Simulation summary

r²SCAN+rVV10 predicts that indium substituting for calcium (InCa) in monoclinic CrCaF5 (space group C2/c, #15) (1 in every 4 substituted) (remark: doubtful: it includes the strain energy of another functional's geometry) has a substitution energy of 6.1 eV. PBEsol predicts that barium substituting for lutetium (BaLu) in rhombohedral LuLiC2O6 (space group R-3, #148) (1 in every 4 substituted) has a substitution energy of 3.4 eV. HSE06 predicts that K substituting for Sr (10-fold site) in Sr4OCl6 (space group P63mc) (1 in 16) has a substitution energy of 4.1 eV. LDA predicts that mercury substituting for thallium (HgTl) in monoclinic InTlNa2S4 (space group P2/m, #10) (1 in every 4 substituted) (remark: doubtful: it includes the strain energy of another functional's geometry) has a substitution energy of 1.0 eV. PBEsol gives Ge substituting for Si in V4SiSb2 (space group C2/c) (1 in 4) a substitution energy of 1.0 eV. PBEsol predicts that phosphorus substituting for antimony (PSb) (site 1 of 2) in tetragonal Ni4TiZr2Sb4 (space group I-42m, #121) (1 in every 12 substituted) has a substitution energy of 0.0 eV. r²SCAN+D3(BJ) gives selenium substituting for tellurium (SeTe) in rhombohedral Na2SiTeO6 (space group R3, #146) (1 in every 4 substituted) a substitution energy of 2.2 eV. LDA gives Cl substituting for Te in MgTe (space group F-43m) (1 in 16) (remark: doubtful: it includes the strain energy of another functional's geometry) a substitution energy of 0.3 eV. PBEsol gives bromine substituting for sulfur (BrS) (site 1 of 2) in trigonal HgSnS2 (space group P3m1, #156) (1 in every 18 substituted) a substitution energy of 0.0 eV. r²SCAN+SOC predicts that Mo substituting for W in TiWP2 (space group P-3m1) (1 in 9) has a substitution energy of -0.5 eV. PBEsol predicts that lithium substituting for copper (LiCu) in cubic SnCu4Sc (space group F-43m, #216) (1 in every 16 substituted) has a substitution energy of -0.1 eV. PBEsol gives tin substituting for indium (SnIn) in cubic In2Sr6NF (space group Fm-3m, #225) (1 in every 8 substituted) a substitution energy of -1.1 eV.